CuC4N2H4Cl2 (C2/m), sheet, 3 layers by r2SCAN+D3(BJ) => net spin moment 0.08 μB/atom
TiVRuSn(110) (F-43m), 6.7 Å thick film by vdW-DF-cx => net spin moment 0.65 μB/atom
Fe5Pd7 (C2/m) by DFT-PBEsol => net spin moment 1.40 μB/atom
FePb (P6/mmm) by DFT-r2SCAN => net spin moment 1.27 μB/atom
Mo4AlS8(001) (I-4m2), 14.5 Å thick film by DFT (LDA) => net spin moment 0.00 μB/atom
FePd2Ni6 (C2/m) by DFT-r2SCAN => net spin moment 0.91 μB/atom
Mn2FeAs(110) (F-43m), 6.0 Å thick film by HISS => net spin moment 2.63 μB/atom
FePt2(001) (I41/amd), 5.7 Å thick film by DFT-HSE06 => net spin moment 1.44 μB/atom
Pd4Ni(001) (I4/mmm), 9.3 Å thick film by MS1 => net spin moment 0.40 μB/atom
vanadium(IV) selenide (VSe2) (P-6m2), free-standing 2D crystal, 1L by DFT (LDA) => net spin moment 0.27 μB/atom
ScCo4Sb2(100) (P42/mnm), 7.3 Å thick film by HSEsol => net spin moment 1.06 μB/atom
Sc5RhIn4(110) (P4/mmm), 8.9 Å thick film by DFT-HSE06 (remark: doubtful) => net spin moment 0.02 μB/atom
CoAlGe (P4/nmm) by DFT-r2SCAN => net spin moment 0.20 μB/atom
Rh2Ni3, (001)-oriented slab, parent-cubic {110} orientation, with a thickness of about 13 Å by DFT-r2SCAN => net spin moment 0.94 μB/atom
cobalt sesquiselenide (Co2Se3) (R-3c), (0001)-oriented surface, 5.2 Å thick film by PBEsol+SOC => net spin moment 0.34 μB/atom
MnAu3, (100)-oriented slab, around 8 angstroms thick, outermost gold swapped out for silver by HSE12s => net spin moment 1.16 μB/atom